Calculated properties

When Te substituting for I in a sheet of NbS2I2 (8.33% Te) is calculated with DFT-PBEsol, the valence band maximum below the vacuum level is 5.27 eV.

When the (010) face of Zn3STe2 (Cm, no. 8) (18.9 Å film) is calculated with Stillinger-Weber (force field), the γ_surf is 0.82 J/m2.